Within DFT-PBE, K2CdSiSe4 in I-4 (+1.5% uniaxial strain along [110]) is found to have a strain-induced change in total energy of -0.143 meV per atom and a uniaxial tensile stress (negative in compression) of -0.065 GPa.
Within DFT-PBE, Si2N2O in Cmc21 (+1.2% biaxial strain in the (001) plane) is found to have a strain-induced change in total energy of 3.354 meV per atom and a ⟨σ∥⟩ (tension positive) of 4.060 GPa.
Within DFT (LDA), Sr2AsF in P4/mmm (-2% biaxial strain in the (001) plane) is found to have a strain-induced change in total energy of 10.47 meV per atom and a ⟨σ∥⟩ (tension positive) of -3.553 GPa.
Within DFT-PBEsol, Ba10N5ClBr4 in R-3m (+2.25% uniaxial strain along [11-20]) is found to have a strain-induced change in total energy of 1.926 meV per atom and a uniaxial tensile stress (negative in compression) of 0.976 GPa.
Zr3Ti4N7 in R3m (+3% uniaxial strain along [0001]) was studied in MACE-MPA-0 (machine-learned potential), where its strain-induced change in total energy equals 9.212 meV per atom and its uniaxial tensile stress (negative in compression) equals 9.156 GPa.
Within GFN1-xTB (tight binding), cubic aluminium arsenide (-1% biaxial strain in the (001) plane) is found to have a strain-induced change in total energy of 1.044 meV per atom and a ⟨σ∥⟩ (tension positive) of -0.804 GPa.
ordered LiCl0.75Br0.25 in C2/m (+3% biaxial strain in the (001) plane) was studied in DFT-PBEsol, where its strain-induced change in total energy equals 5.653 meV per atom and its ⟨σ∥⟩ (tension positive) equals 1.746 GPa.
HfZrSe4 in C2/m (-3% uniaxial strain along [100]) was studied in PET-OMat-S+D3(BJ) (machine-learned potential), where its strain-induced change in total energy equals 3.457 meV per atom and its uniaxial tensile stress (negative in compression) equals -1.562 GPa.
A sheet of W2Mo2Se3STe4 (+1% biaxial strain in its plane) was studied in DFT-PBE, where its strain-induced change in total energy equals 2.331 meV per atom and its avg. in-plane σ2D (tension > 0) equals 1.161 N/m.
Within PET-OMat-S (machine-learned potential), GeSn2N4 in P21/m (+1.5% uniaxial strain along [001]) is found to have a strain-induced change in total energy of 1.343 meV per atom and a uniaxial tensile stress (negative in compression) of 1.863 GPa.
Within DFT-PBE, rhombohedral cesium trichlorogermanate in R3m (-0.75% biaxial strain in the (0001) plane) is found to have a strain-induced change in total energy of 0.273 meV per atom and a ⟨σ∥⟩ (tension positive) of -0.121 GPa.
Within GFN1-xTB (tight binding), In2GaAlN4 in P3m1 (+1.5% biaxial strain in the (11-20) plane, other dimensions held) is found to have a strain-induced change in total energy of 4.033 meV per atom and a ⟨σ∥⟩ (tension positive) of 2.800 GPa.
Within SevenNet-0 (machine-learned potential), YScN2 in P4/mmm (+2% uniaxial strain along [110]) is found to have a strain-induced change in total energy of 3.909 meV per atom and a uniaxial tensile stress (negative in compression) of 4.617 GPa.
Within PET-OMAD-S (machine-learned potential), NiCoB2 in P21/m (-0.5% uniaxial strain along [100]) is found to have a strain-induced change in total energy of 0.211 meV per atom and a uniaxial tensile stress (negative in compression) of -1.771 GPa.
zinc tin trioxide in P2/c (-2% biaxial strain in the (001) plane) was studied in DFT (r2SCAN), where its strain-induced change in total energy equals 7.387 meV per atom and its ⟨σ∥⟩ (tension positive) equals -5.463 GPa.
Within GFN1-xTB (tight binding), 10H-carborundum in P3m1 (+2.4% biaxial strain in the (0001) plane) is found to have a strain-induced change in total energy of 19.08 meV per atom and a ⟨σ∥⟩ (tension positive) of 10.84 GPa.